Computed values

low-density amorphous InGaZnO4 (5.53 g/cm³), O atom (bonded to 2 Ga and 1 Zn; 2.88 Å from the defect) at an O vacancy holding one H (charge +1; as H on metal; the missing O was bonded to 1 In, 1 Ga and 1 Zn; nearest metals Ga at 1.7 Å, Zn at 2.0 Å, In at 2.3 Å, Ga at 2.8 Å and Ga at 3.3 Å) | r²SCAN (remark: not checked against measurements; a learned potential made the glass; includes a lasting rearrangement of the glass; without the cell's charged background, about 0.2 eV higher per unit of positive charge; with the core hole its sign may differ) | O 1s binding energy shift without final-state effects, relative to the O average in the defect-free film: 0.54 eV | defect-induced initial-state shift in the O 1s binding energy of the same atom: 0.15 eV
cubic GaAs, O_As–V_Ga complex, charge 0, spin 1, about Cs symmetry, nucleus: As with 4 Ga at 2.45 to 2.48 Å, 4.13 Å from the atom with the most spin, mean of 2 alike | HSE (remark: the isotropic part lacks core polarization; in a test radical the isotropic part was over 25% off the all-electron value) | ⁷⁵As A-tensor principal value closest to zero: 5.84 MHz | intermediate-magnitude principal value of the ⁷⁵As hyperfine tensor: 6.39 MHz | ⁷⁵As A-tensor principal value A3 (ordered by increasing magnitude): 28.1 MHz
3C-SiC [F-43m], W on C's site, charge +2, W relaxed off the site, no free-carrier scattering, 1e20 defects/cm³ | HSE06 (partly with r2SCAN force constants) + T-matrix and Boltzmann transport (remark: the same calculation in r2SCAN missed its lab check on dopants that give free carriers; the defect's scattering is probably a little low; may not be converged in the phonon mesh; from a small supercell, whose images affect the defect strongly) | lattice thermal conductivity at 300 K with defect scattering from force-constant changes only: 244 W m⁻¹ K⁻¹
pristine Cu(111), reaction [CH2S]H* + RuO4 → [CH2S]ORuO2(OH)* at a full inhibitor layer of methanethiol (bound by MeSH → CH3S* + ½ H2; 6.1 per nm²), surface cell area 1.48 nm², p = 10 Pa | transition-state theory on optB88-vdW//r2SCAN+rVV10 (remark: not checked against measurements; the adsorbed precursor is ionized, so this holds only at about one per cell; with estimated vibrations) | log10 of the rate constant from the adsorbed state in s⁻¹ at 250 °C: 1.6
aqueous-phase reaction of Si(CH3)3(OSiH3) with H2SO4 to form Si(CH3)3(OS(O)2(OH)) and SiH3(OH), pure water as a continuum only, non-dissociated solutes at 1 mol/L | PBE0-D3(BJ)/SMD//B3LYP-D4 (remark: checked against only a few measurements) | change in Gibbs energy on reaction at 25 °C: -3.1 kJ mol⁻¹
the gas-phase dissociative ionization e⁻ + SiMe(OMe)3 → Si(OMe)3⁺ + CH3 + 2 e⁻ | r2SCAN-D4//ωB97X-D3(BJ) (remark: not checked against measurements) | thermodynamic threshold energy at 0 K: 10.02 eV
bare Ru(0001), reaction [C4H10O3P]H* + Hf(OtBu)4 → [C4H10O3P]Hf(OtBu)3* + tBuOH (Hf(OtBu)4 = tetrakis(tert-butoxo)hafnium) at a full inhibitor layer of butylphosphonic acid (bound by BuPO3H2 → PC4H10O3* + ½ H2; 5.7 per nm²), 1.57 nm² cell, gas at 10 Pa | transition-state theory on r2SCAN+rVV10 (remark: not checked against measurements; from a constrained structure, not a true saddle; its electronic state is in doubt; the reference layer relaxed to a lower form; with estimated vibrations) | Arrhenius activation energy of the reaction from the adsorbed state at 250 °C: 4.89 eV | log10 of the first-order pre-exponential factor for reaction of the adsorbed species in s⁻¹ at 250 °C: 11.8 | log10 of the rate constant from the adsorbed state in s⁻¹ at 250 °C: -35.3 | log10 of the reaction probability at 250 °C: -48.7
methylated amorphous SiO2 as a model for SiOCH, with 2.8 Si–CH3 nm⁻² and 1.4 OH nm⁻², reaction O-H* + Hf(NMe2)4 → O-Hf(NMe2)3* + HNMe2 (Hf(NMe2)4 = tetrakis(dimethylamido)hafnium) at a full inhibitor layer of bis(dimethylamino)dimethylsilane (bound by SiMe2(NMe2)2 + H* → SiC4H12N* + C2H7N; 0.7 per nm²), 1.45 nm² supercell | r2SCAN+rVV10 (remark: not checked against measurements; one patch of a glass that a learned potential made; the slab may have a lower form; the top may be a constrained point on the way into the layer) | ΔETS (vs. separated reactants): -0.31 eV
InP(100)-(2×2), ending in P dimers with one H each, etch step *PH + HBr(g) → Br (on 2 In) + *PH-H (HBr splitting its H-Br bond), 1.39 nm² cell | transition-state theory on HSE06-D3(BJ)//r2SCAN+rVV10 (remark: not checked against measurements) | log10 r (r in s⁻¹ per free site) from the gas phase at 1 Torr, 25 °C: 1.4 | log10 r (r in s⁻¹ per free site) from the gas phase at 1 Torr, 250 °C: 2.0 | log10 r (r in s⁻¹ per free site) from the gas phase at 1 Torr, 600 °C: 2.5 | base-10 logarithm of the forward rate constant in s⁻¹ at 25 °C, with the adsorbed state as the initial state: 2.4 | base-10 logarithm of the forward rate constant in s⁻¹ at 250 °C, with the adsorbed state as the initial state: 6.8 | base-10 logarithm of the forward rate constant in s⁻¹ at 600 °C, with the adsorbed state as the initial state: 9.2
model native oxide of Cu: Cu2O(100), bridging OH coverage 5.6 per nm², tricarbonyl(cycloheptatriene)molybdenum adsorbed, 1.43 nm² supercell | HSE06-D3(BJ)//r2SCAN+rVV10 (remark: not checked against measurements) | energy of molecular adsorption, with negative values meaning bound: -1.07 eV
TiSi2 (titanium silicide) [Fddd], cleavage fracture on (100) planes, C54, lattice parameters b < a < c, cleaved between adjacent Si planes spaced 0.62 Å apart | PBEsol on rescaled r2SCAN geometries (remark: not checked against measurements; may be of another magnetic state) | ideal work of separation to form two surfaces relaxed with (1×1) periodicity: 4.43 J/m^2 | rigid decohesion energy (sum over both surfaces, no relaxation): 4.62 J/m^2 | σ_max of the rigid traction–separation curve (estimated at the r²SCAN peak position): 28.8 GPa
an isolated pair of neutral Na and Os atoms, lowest electronic state found, spin-unrestricted | scalar-relativistic Hartree-Fock (remark: unlike r2SCAN's) | excess of α over β electrons at an interatomic distance of 0.5 Å: 3 | excess of α over β electrons at an interatomic distance of 0.9 Å: 1 | excess of α over β electrons at an interatomic distance of 1 Å: 3 | excess of α over β electrons at an interatomic distance of 1.6 Å: 3
cubic Y2O3 [Ia-3], Mn on Y's site, in its lowest form at each charge | HSE (remark: the supercell may bias an open shell's anisotropy; not checked against measurements) | dE_f/dε_∥ ((001) biaxial strain, tension positive, charge state +1, EF = E_VBM): 170 meV/% | strain derivative of the defect formation energy for uniaxial stress along [110] (tensile strain positive), charge state +1, EF at the VBM, minimum over defect orientations: 53 meV/% | formation energy change per unit tensile strain under [110] uniaxial stress, highest value over orientations, q = +1, EF at the valence band maximum: 84 meV/%
bare Al(111) surface, Hf atom (bonded to 4 N, and to 2 Al of the surface) of intact adsorbed Hf(NMe2)4, θ = 0.91 nm⁻² | r2SCAN ΔSCF on r2SCAN+rVV10 geometries (remark: not checked against measurements; less sure for a transition metal in a compound) | core-level Hf 4f7/2 binding-energy shift (relative to Hf bonded to 4 N in gaseous Hf(NMe2)4, after adding the adsorbate-free surface's work function): -0.32 eV | initial-state part of the Hf 4f7/2 shift (relative to Hf bonded to 4 N in gaseous Hf(NMe2)4, after adding the adsorbate-free surface's work function): 2.13 eV | final-state (screening) part of the Hf 4f7/2 shift (relative to Hf bonded to 4 N in gaseous Hf(NMe2)4, after adding the adsorbate-free surface's work function): -2.45 eV
electron-impact dissociative attachment of SiHF3 gas forming SiF3 and H⁻ | PBE0-D3(BJ)//ωB97X-D3(BJ) (remark: not checked against measurements) | thermodynamic threshold energy at 0 K: 3.46 eV
HCN adsorbed on Ni(111) | RPBE//rev-vdW-DF2 (remark: the same calculation in rev-vdW-DF2 missed its lab check on binding energies) | harmonic-oscillator adsorption free energy at 10 Pa, 200 °C: 0.39 eV | harmonic-oscillator adsorption free energy at 10 Pa, 300 °C: 0.64 eV | harmonic-oscillator adsorption free energy at 10 Pa, 400 °C: 0.89 eV
gaseous [Sn(OtBu)2]2 | PBE0-D3(BJ) | d_min(Sn-O), central atom to ligand: 2.014 angstrom | upper end of the range of central Sn to ligand O distances: 2.160 angstrom | partial charge on the central Sn from IAO population analysis: 0.89 e | Bader partial charge on the Sn centre: 1.36 e | intramolecular distance between the two central atoms: 3.465 angstrom
Y2Ni12As7 (yttrium nickel arsenide) [P-6], structure optimized with r2SCAN | LAK + Boltzmann transport with a constant mean free path (remark: the same calculation in r2SCAN missed its lab check; so anisotropic that a polycrystal's value can lie far from the mean) | effective carrier density derived from the magnitude of the averaged Hall coefficient at 295 K: 0.788 ×10²² cm⁻³ | Hall-effect mobility at 295 K per nm of carrier mean free path: 2.89 cm²/Vs
a-InGaZnO (In:Ga:Zn = 3:1:1), In atom (bonded to 5 O; 3.84 Å from the defect) at an O vacancy holding one H (charge +1; as H on metal; the missing O was bonded to 2 In and 2 Zn; nearest metals Zn at 2.0 Å, In at 2.1 Å, In at 2.4 Å, Zn at 2.6 Å and Zn at 3.1 Å) | HSE06 on r2SCAN geometries (remark: such values missed their lab check, which had only other elements; a learned potential made the glass) | QCC C_Q for In-115: 275 MHz
amorphous HfO2 sandwiched between TiN(001) electrodes, O atom (bonded to 2 Hf at 1.91 to 2.03 Å with an angle of 126°; 4.3 Å into the amorphous HfO2 from the electrode's outer plane) in a stack | r2SCAN ΔSCF (remark: atoms' shifts narrowly missed their lab check; one small model of the interface; the stack has a lower, rebuilt form; the shift's zero is unsure by a few tenths of an eV) | oxygen 1s binding energy minus its average over the amorphous HfO2 region 3 to 5.5 Å away from the metal: -0.64 eV
SiF4 adsorbed on Mo(321) precovered with 16.2 Si per nm², 1.11 nm² cell | rev-vdW-DF2 | largest F-Si bond length inside the adsorbate: 1.58 angstrom
reaction Ni(Me-amd)2* → Ni(CH3NC(CH3)NCH2)(Me-amd)* + H* on Ni/Si-terminated NiSi(111), Me-amd: N,N'-dimethylacetamidinate | rev-vdW-DF2 (remark: this method missed its lab check) | barrier height from the adsorbed reactant to the transition state: 1.41 eV | Ea,app (from the gas-phase reactant): -3.47 eV
gas-phase silylation RuCp2 + SiH4 → Ru(SiH3)Cp + CpH | ωB97X-D3(BJ) | Ru-Si bond length in the first product (bond formed by the reaction): 2.40 angstrom | Mayer bond order of the new Ru-Si bond in the first product: 0.94 | first product's Hirshfeld charge on ruthenium: 0.32 e | r(H–C) for the bond formed in the second product: 1.11 angstrom | Mayer bond index for the H-C bond formed in the second product: 0.92
B3-type AlN with Ga at 33.3% cation-site occupancy, cell and ions relaxed to zero stress, single Al32Ga16N48 SQS cell | r2SCAN+rVV10 | cell parameter a: 4.406 angstrom
Si(110), with one H on each top Si atom, etch step (*Si)(*SiH)2SiH + HBr(g) → (*SiH)2SiHBr + *SiH (HBr breaking the Si-Si back bond), 1.25 nm² cell | r2SCAN+rVV10 | Si-Br distance at the transition state (a bond that the reaction forms): 2.99 Å | Si-H distance at the transition state (a bond that the reaction forms): 1.92 Å | bromine–hydrogen separation in the transition state for the bond that breaks: 1.88 angstrom | scissile Si–Si bond length in the transition-state geometry: 2.82 angstrom | transition-state imaginary frequency ν‡ (lower limit): 742 cm-1
B-Ta2O5 [C2/c], interstitial Ag | r²SCAN (remark: this charge state isn't settled) | silver Bader net charge at a total defect charge of +3: 1.21 e
gas-phase dissociation Al(NMe2) → Al + NMe2 | ωB97M-V//ωB97X-D3(BJ) (remark: not checked against measurements) | bond dissociation energy at 0 K: 3.80 eV
3C-GaP, P_i, charge +1, atom: P with 2 P at 2.19 Å and 1 Ga at 2.22 Å, part of the defect | HSE06 ΔSCF on r2SCAN geometries (remark: such values missed their lab check, which had only other elements) | P 2p core-level binding energy shift from the defect-free crystal: 0.72 eV
gas-phase dissociative ionization e⁻ + SnCl4(py) → SnCl4 + pyridine⁺ + 2 e⁻, py: pyridine | ωB97M-V//ωB97X-D3(BJ) (remark: not checked against measurements) | thermodynamic threshold energy at 0 K: 9.79 eV
pristine W(110), reaction SiH3(NSi2H6) → SiH3* + NSi2H6*, 1.13 nm² supercell | r2SCAN+rVV10 | q_Bader of the reacting Si atom at the transition state: 1.39 e | q_Bader of the reacting N atom at the transition state: -2.11 e
CH3C(C)O_ads → CH3CC_ads + O_ads on aluminum-terminated RuAl(100) | rev-vdW-DF2 (remark: not checked against measurements) | energy of reaction with all species adsorbed separately: 0.34 eV
amorphous HfO2 with 6.7 OH per 100 Å² of surface, reaction Hf(NEtMe)4 → HfC12H32N4(H)* (in which the surface's O-H bond parts, with what it took from the surface in brackets; Hf(NEtMe)4 = tetrakis(ethylmethylamido)hafnium) at a full inhibitor layer of bis(dimethylamino)dimethylsilane (bound by SiMe2(NMe2)2 + H* → SiC4H12N* + C2H7N; 1.7 per nm²), less one molecule per cell,, surface cell area 1.19 nm², p = 10 Pa | transition-state theory on optB88-vdW//r2SCAN+rVV10 (remark: not checked against measurements; a product has no bond to the surface, and might desorb; crowded by its periodic images; one patch of a glass that a learned potential made; the product can fall back, so it assumes a further step that takes 1 s; with estimated vibrations) | log10 of the net rate per site in s⁻¹ at 150 °C, for this reaction in the absence of competing ones: -2.2 | log10 of the net rate per site in s⁻¹ at 250 °C, for this reaction in the absence of competing ones: -2.6 | log10 of the net rate per site in s⁻¹ at 350 °C, for this reaction in the absence of competing ones: -5.1